Calculated properties

Crystal; Symmetry; Functional; Result
PtFeLa2N; P4/mmm; r²SCAN; "interband ε2 (0.5 eV) 30; interband ε2 (0.75 eV) 27; interband ε2 (1 eV) 22; interband ε2 (1.25 eV) 18; interband ε2 (1.5 eV) 14; interband ε2 (2 eV) 14"
In2Cu3Pt3; Pmmm; r²SCAN; "interband ε2 (3 eV) 11; interband ε2 (5 eV) 6.9"
Ba2CuSbO6; I4/mmm; r²SCAN; "interband ε2 (0.5 eV) 0.28; interband ε2 (0.75 eV) 2.0; interband ε2 (1 eV) 8.4; interband ε2 (1.25 eV) 12; interband ε2 (1.5 eV) 15; interband ε2 (2 eV) 6.8"
MgCa2Sr; P4/mmm; r²SCAN; "interband ε2 (0.5 eV) 39; interband ε2 (0.75 eV) 20; interband ε2 (1 eV) 13; interband ε2 (1.25 eV) 12; interband ε2 (1.5 eV) 11; interband ε2 (2 eV) 4.8"
TiMoGe4; C2/m; r²SCAN; "interband ε2 (0.5 eV) 31; interband ε2 (0.75 eV) 30; interband ε2 (1 eV) 28; interband ε2 (1.25 eV) 33; interband ε2 (1.5 eV) 30; interband ε2 (2 eV) 24"
Co7V; P-6m2; r²SCAN; "interband ε2 (3 eV) 19; interband ε2 (5 eV) 5.5"
ErNiB4; Pbam; r²SCAN; "interband ε2 (3 eV) 10; interband ε2 (5 eV) 8.8"
Zn12Ag5La2; R-3m; r²SCAN; "interband ε2 (0.5 eV) 133; interband ε2 (0.75 eV) 91; interband ε2 (1 eV) 55; interband ε2 (1.25 eV) 32; interband ε2 (1.5 eV) 21; interband ε2 (2 eV) 20"